With r²SCAN-D4//rev-vdW-DF2, we obtain for the BF3 crystal (molecular crystal, space group P-1, Z = 8 in the primitive cell) (remark: the same calculation in rev-vdW-DF2 missed its lab check on differences between like compounds; melting and decomposition are ignored) a log10 of the vapor pressure in Pa at -200 °C of -9.8, a log10 of the vapor pressure in Pa at -150 °C of -0.5, a log10 of the vapor pressure in Pa at -100 °C of 3.3, a log10 of the vapor pressure in Pa at 25 °C of 7.1 and a T_sub at a vapor pressure of 1 Torr of 154 K.